Simulation summary

DFT-HSE06 run on Bi₄GaGe₄O₁₄(AsO₄) in Pm finished: atomic volume = 15.4 Å^3/atom